Calculated properties

Compound, Space group, Functional, "Energy of mixing ΔE_mix (reference states: Ga8Te5Se3 and Ga8Te5S3, both in space group Pm) [meV per atom]"
monoclinic Ga8S2SeTe5, Pm, rev-vdW-DF2, 1.453